Formula, Method, Remark, Result
Sr3BiN(110) (Pm-3m) on AgI(110) (F-43m), r²SCAN+rVV10, -, W_sep 1.07 J/m2; minimum distance across the interface d_min 2.10 Å; interface dipole barrier -1.93 eV
HfW2(111) (Fd-3m) on BeO(0001)A (P63mc), r²SCAN+rVV10, this method failed a lab check: work of separation, W_sep 3.16 J/m2
"Sn(110) (I41/amd) on AlInN2(010) (Pmc21) [wurtzite (10-10)], fit 2", r²SCAN+rVV10, this method failed a lab check: work of separation, W_sep 1.72 J/m2
"Ibam SiS2(110) on Pm-3m SrTiO3(100), fit 2", r²SCAN+rVV10, -, W_sep 0.328 J/m2; minimum distance across the interface d_min 2.83 Å; interface dipole barrier -1.02 eV
Imm2 SrSi6N8(010) on P63mc CdSe(11-20), r²SCAN+rVV10, -, W_sep 0.996 J/m2; minimum distance across the interface d_min 1.88 Å; interface dipole barrier 0.502 eV
Te(10-10) (P3121) on SnO2(101) (P42/mnm), r²SCAN+rVV10, -, W_sep 0.476 J/m2; minimum distance across the interface d_min 2.14 Å; interface dipole barrier -1.07 eV
Ag2O(100) (Pn-3m) on InSe(0001) (P63/mmc), r²SCAN+rVV10, -, W_sep 0.645 J/m2; minimum distance across the interface d_min 2.68 Å; interface dipole barrier 0.294 eV
Y(0001) deposited on Ta2C(0001), r²SCAN+rVV10, -, W_sep 3.28 J/m2; work of adhesion Wad (at most 2γ_metal) 2.42 J/m2; Young's contact angle 0 degrees; separation between the metal and substrate slabs 2.68 Å
"Re(0001) (P63/mmc) on LiB3O5(100) (Pna21), fit 2", r²SCAN+rVV10, this method failed a lab check: work of separation, W_sep 0.872 J/m2
"Na2S(111) (Fm-3m) on Si(100) (Fd-3m), fit 2", r²SCAN+rVV10, -, W_sep 0.757 J/m2; minimum distance across the interface d_min 2.25 Å; interface dipole barrier -3.09 eV
"Hf5Al3N(10-11) (P63/mcm) on Au(110) (Fm-3m), fit 3", r²SCAN+rVV10, -, W_sep 3.80 J/m2; minimum distance across the interface d_min 2.50 Å; contact potential difference -1.10 eV
MoO2(10-1) (P21/c) on BaSiN2(010) (Cmce), r²SCAN+rVV10, this method failed a lab check: work of separation, W_sep 0.912 J/m2
CeO2(111) (Fm-3m) on MgSe(100) (Fm-3m), r²SCAN+rVV10, -, W_sep 0.530 J/m2; minimum distance across the interface d_min 2.11 Å; interface dipole barrier -0.627 eV
Pm-3n V3Sn(110) on F-43m BN(110), r²SCAN+rVV10, this method failed a lab check: work of separation, W_sep 3.26 J/m2
Hf2Ge(211) (I4/mcm) on WC(10-10) (P-6m2), r²SCAN+rVV10, -, W_sep 4.29 J/m2; minimum distance across the interface d_min 1.98 Å; contact potential difference -1.22 eV
Ca3BiN(110) (Pm-3m) on GaAs(110) (F-43m), r²SCAN+rVV10, -, W_sep 0.615 J/m2; minimum distance across the interface d_min 2.88 Å; interface dipole barrier -1.90 eV